With r2SCAN, we obtain for C_{i} in cobalt monosilicide (space group P2_13, No. 198) (most stable site, C next to 2 Si and 3 Co, C taken from CH4 with release of H2) (remark: not checked against measurements) a solution energy without ZPE correction of 5.76 eV and a ZPE-corrected solution energy of 5.22 eV.

Calculations on the reaction O-H* + Ru(cymene)(chd) → O-Ru(cymene)(chd·H)* (Ru(cymene)(chd) = (1,3-cyclohexadiene)(p-cymene)ruthenium) on amorphous Al2O3 with 7.2 OH per nm² (1.11 nm² cell, gas at 10 Pa) with transition-state theory on r²SCAN+rVV10 (remark: this method missed its lab check on sticking probabilities; a lower path may exist; crowded by its periodic images; includes a surface proton's move; one patch of a glass that a learned potential made; the saddle may be that of another motion; the slab has a lower form) yield an Arrhenius Ea of the reaction from the adsorbed state at 250 °C of 1.03 eV, a log10 of the attempt frequency for reaction from the adsorbed state in s⁻¹ at 250 °C of 11.5, a log10 of the first-order rate constant for reaction of the adsorbed species, in s⁻¹, at 250 °C of 1.6 and a log10(forward TOF / s⁻¹) at 250 °C, without the back reaction of -1.6.

With r2SCAN, we obtain for iodine interstitial migration in iridium (space group Fm-3m, No. 225) (on the way I takes a site of Ir and pushes that atom out) (remark: not checked against measurements; the small cell strains the interstitial, raising its energy; the small cell strains the saddle, raising its energy) an activation barrier for 3D migration neglecting zero-point vibrational energy of 1.71 eV and a zero-point-corrected energy barrier to three-dimensional migration of 1.70 eV.

Calculations on FeB-type YPt (r2SCAN structure, axes b < c < a) with PBEsol + Boltzmann transport with a constant mean free path (remark: the same calculation in r2SCAN missed its lab check; a component's sign depends on the scattering that is assumed) yield an ordinary RH (B ∥ a, B → 0, 295 K) of -0.585 ×10⁻¹⁰ m³/C, an ordinary Hall effect (OHE) coefficient in a weak b-axis magnetic field at 295 K (negative for electrons) of -0.398 ×10⁻¹⁰ m³/C, an initial slope dρ_H/dB of the ordinary Hall resistivity at 295 K for B ∥ c (negative if electron-like) of 0.818 ×10⁻¹⁰ m³/C and an orientationally averaged weak-field ordinary Hall coefficient at 295 K of -0.055 ×10⁻¹⁰ m³/C.

Calculations on the reaction B-N + HF → B-F + H-N of one molecule with one B-N bond in amorphous Si28B24N54C8H10 cell representing SiBCN with 8 at.% H (at one 1.43 Å bond picked as typical, with the attacked B bonded to 3 N, and the leaving N to 3 B at angles of 111° and 123° to the bond) with r²SCAN on r²SCAN+rVV10 geometries (remark: the same calculation in r2SCAN+rVV10 missed its lab check on reaction energies; the glass is a bond-switching model; this glass's gap and easiest reactions may be those of defects; the attacked bond doesn't fully break) yield a net reaction energy E_rxn (reference: molecule in vacuum and empty glass matrix, negative values favorable) of 0.01 eV.

With RPBE//rev-vdW-DF2, we obtain for SiCl2I2 adsorbed on Si-terminated PtSi(011) (axes b < a < c) (remark: the same calculation in rev-vdW-DF2 missed its lab check; a pose with a barely broken bond is lower; some starts fell apart, so it may be short-lived) a binding energy to the surface (negative if bound) of 0.30 eV and a formation energy relative to HCl(g), SiH4(g), HI(g) and H2(g) of -2.20 eV.

Calculations on an In atom (bonded to 5 O; 3.35 Å from the defect) (the lower in coupling of 2 such) at an O vacancy holding one H (charge +1; as H on metal; the missing O was bonded to 1 In and 3 Zn; nearest metals Zn at 1.9 Å, Zn at 2.3 Å, In at 2.6 Å, Zn at 2.9 Å and Ga at 3.2 Å) in a-InGaZnO4 obtained at a quenching rate of 270 K ps⁻¹ with r2SCAN (remark: such values missed their lab check, which had only other elements; a learned potential made the glass; includes a lasting rearrangement of the glass) yield a ¹¹⁵In nuclear quadrupole coupling constant (C_Q) of -157 MHz and a quadrupole asymmetry parameter η of 0.89.

With RPBE//rev-vdW-DF2, we obtain for *MoO2(NH3)Br → *MoO2Br + *NH3 on β-Mo2N(001) (Mo/N-terminated) an activation energy (Ea) relative to the adsorbed reactant state of 0.67 eV.

Calculations on the gas-phase silylation reaction HfI4 + SiH4 → Hf(SiH3)I3 + HI with transition-state theory with Eckart tunneling on r²SCAN-D4//ωB97X-D3(BJ) (remark: not checked against measurements) yield a log₁₀ of the rate coefficient in cm³ molecule⁻¹ s⁻¹ at 100 °C in the high-pressure limit of -39.2, a log₁₀ of the rate coefficient in cm³ molecule⁻¹ s⁻¹ at 200 °C in the high-pressure limit of -33.4, a log₁₀ of the rate coefficient in cm³ molecule⁻¹ s⁻¹ at 300 °C in the high-pressure limit of -29.6 and a log₁₀ of the rate coefficient in cm³ molecule⁻¹ s⁻¹ at 400 °C in the high-pressure limit of -26.9.

Calculations on a surface Y atom (bonded to 5 O; 1.1 Å below the surface's top heavy atom; one of 3 alike) of bixbyite-phase Y2O3 (111) surface after fluorination (3.1 × 10¹⁴ bridging F atoms/cm²) with PBEsol ΔSCF on r²SCAN+rVV10 geometries (remark: its lab check passed, but had no case like this; its calibration, in a metal, may not carry over; less sure for a transition metal in a compound) yield an Y 3d5/2 core ionization energy (vacuum-level reference, calibrated using one measured peak) of 160.90 eV.

Calculations on Al(CH3)* → Al* + CH3* on Mo(110) with optB88-vdW//rev-vdW-DF2 (remark: the same calculation in rev-vdW-DF2 missed its lab check; the saddle is mainly another motion than the bond's breaking) yield an activation energy (Ea) relative to the adsorbed reactant state of 0.72 eV.

Calculations on oxygen interstitial defect in a-In-Zn-O, In/Zn = 1/3 (at a site where it rests at charge 0 as a peroxide ion, with O bonded to Zn at 2.06 Å, Zn at 2.06 Å, In at 2.40 Å, and O bonded to Zn at 1.96 Å, Zn at 2.16 Å, Zn at 2.24 Å, Fermi level at the conduction band minimum, against ½O2) with r2SCAN (remark: a learned potential made the glass; not checked against measurements, and a related check on crystals missed; a single hole may be bound too weakly; one site in one model; a lower form of another sort isn't counted; the holes would rather be in the valence band) yield a charged-state formation energy (q = -1) of 0.91 eV.

With r²SCAN+rVV10 with HSE06 band edges, we obtain for interstitial Zn in As2Se3 (space group C2/m) (remark: a further charge may be stable; a lower state may be missing; this method missed its lab check) a maximum stable charge state, q_max of 2 e and a lowest stable charge state of 0.00 e.

Calculations on Ru_{i} in wurtzite gallium nitride (space group P6_3mc, No. 186) (with the pure elements as reservoirs) with rev-vdW-DF2 with HSE06 band edges (remark: a lower state may be missing; not checked against measurements) yield a defect formation energy E^f for a mid-gap Fermi level of 6.75 eV and a thermodynamically stable charge state at EF = E_VBM + Eg/2 of 2 e.

Calculations on the N_{P}-H_{i} associate in ZB indium phosphide (in its lowest form at each charge) with DD-r²SCAN yield a lowest principal value of the defect elastic dipole, q = +1, Fermi energy at the valence-band maximum (expansion positive) of -4.8 eV, an intermediate principal value of the elastic dipole tensor (positive = expansive) for charge state +1, Fermi level at the VBM of -4.8 eV and a maximum principal elastic dipole, charge +1, EF − E_VBM = 0 (positive for expansion) of 3.3 eV.

With scalar-relativistic r²SCAN, we obtain for a single gas-phase pair of neutral Al and Cl atoms (lowest electronic state found) a highest occupied orbital eigenvalue εH at 0.9 Å of -3.65 eV, a highest occupied orbital eigenvalue εH at 1 Å of -3.83 eV, a highest occupied orbital eigenvalue εH at 1.1 Å of -4.16 eV, a highest occupied orbital eigenvalue εH at 1.2 Å of -4.46 eV, a highest occupied orbital eigenvalue εH at 1.3 Å of -4.68 eV and a highest occupied orbital eigenvalue εH at 1.4 Å of -4.85 eV.

With r²SCAN on r²SCAN+rVV10 geometries, we obtain for a surface Ru atom (bonded to 9 Ru, and to N of the adsorbate; 0.1 Å above the adsorbate-free surface's top heavy atom; one of 3 alike) beside adsorbed atomic N on clean Ru(0001) (coverage 0.99 per nm²) a Ru Bader charge (ground state) of 0.23 e and a final-state Bader charge of Ru, including the core-hole charge of -0.09 e.

Calculations on an O atom (bonded to 1 Ga and 3 Zn; 3.34 Å from the defect) at interstitial H (charge +1; as a hydroxyl; nearest metals Zn at 2.2 Å, Zn at 2.4 Å, Zn at 2.5 Å, Ga at 2.5 Å and In at 2.7 Å) in amorphous In-Ga-Zn oxide (In:Ga:Zn = 1:1:2) with LAK on r²SCAN geometries (remark: such values missed their lab check; a learned potential made the glass) yield a ¹⁷O quadrupolar coupling constant C_Q of -0.82 MHz.

With RPBE on r²SCAN geometries, we obtain for the recoil ejection of SiF from the surface of initially bare Si(100), with buckled dimers (p(2×2)), then modified (added F: 6.8 per nm²) (kick along the outward normal to the group SiF as a whole, which has 3 Si-Si bonds to the surface and whose Si lies 1.51 Å below the highest atom, 1.18 nm² cell at 0 K) (remark: the same calculation in r2SCAN missed its lab check on differences between elements' cohesive energies) a neutral SiF removal energy at frozen geometry of 5.46 eV.

With PBE0-D3(BJ) on r²SCAN+rVV10 geometries, we obtain for one H2O molecule in methylated silica glass (SiCOH) with three Si atoms for every two methyl groups (simulation cell Si27C18O45H54) (at one cell's lowest site, centred 2.23 Å from the nearest atom of the undisturbed glass, closest contact H to O 1.88 Å) (remark: not checked against measurements; the glass is a bond-switching model) an E(host + dissolved gas) − E(host) − E(free gas) of -0.44 eV.

With PBEsol ΔSCF on r²SCAN+rVV10 geometries, we obtain for a C atom (bonded to 3 H and Ga, and to Ti of the surface) of intact adsorbed GaMe3 on pristine TiN(100) (coverage 0.86 per nm²) (remark: not checked against measurements; the hole is probably overscreened in this small cell) a C 1s core-level shift relative to C bonded to 3 H and Ga in gas-phase GaMe3, with the work function of the adsorbate-free surface added of -2.24 eV.

Calculations on the gas-phase dissociation AlH2(OSiMe3) → AlH(OSiMe3) + H with CCSD(T)//ωB97X-D3(BJ) (remark: not checked against measurements) yield a bond dissociation energy at 0 K of 3.59 eV.

With HSE06 on r²SCAN geometries, we obtain for a Zn atom (bonded to 4 O; 3.40 Å from the defect) at interstitial H (charge -1; as H on metal; nearest metals Ga at 1.6 Å, Ga at 2.4 Å, Zn at 2.4 Å, Zn at 2.9 Å and In at 3.2 Å) in amorphous oxide with a metal composition of In:Ga:Zn = 5:1:6 (remark: such values missed their lab check; a learned potential made the glass; usually not the lowest form at this charge) a nuclear quadrupole coupling constant C_Q of ⁶⁷Zn of 12.4 MHz.

With PBE0-D3(BJ), we obtain for the gas-phase reaction Pb(OMe)2 → PbH(OMe) + HCHO (remark: not checked against measurements) a ΔH_rxn at 298 K of 152.9 kJ/mol and an entropy of reaction, ΔS_rxn (T = 298 K, P = 1 bar) of 146 J/(mol K).